{"formula": "Pt₂Cu", "sg": "I4/mmm, no. 139", "case": "(001) facet, film 22.3 angstroms in thickness", "xc": "MEAM (force field)", "surface formation energy [J/m^2]": 2.1}
{"formula": "Zr₅In", "sg": "Cmmm, no. 65", "case": "(100) facet, film 8.8 angstroms in thickness", "xc": "HSE12s", "remark": "doubtful: it includes the strain energy of another functional's geometry", "surface formation energy [J/m^2]": 1.6}
{"formula": "ZrTi₃N₄", "sg": "I4/mmm, no. 139", "case": "(100) facet, film 10.8 angstroms in thickness", "xc": "r²SCAN+rVV10", "surface formation energy [J/m^2]": 1.7}
{"formula": "Zr₅FePt₂", "sg": "Pbam, no. 55", "case": "(100) facet, film 10.7 angstroms in thickness", "xc": "N12", "remark": "doubtful: it includes the strain energy of another functional's geometry", "surface formation energy [J/m^2]": 1.7}